Simulation summary

Crystal, Space group, System, Functional, Distance from O to its farthest first-shell neighbor [Å], Relative change in volume ΔV/V0 [%]
C4H12Br6O4Ta2, P-1, at 1.5 GPa, r2SCAN+D3(BJ), 1.448, -8.903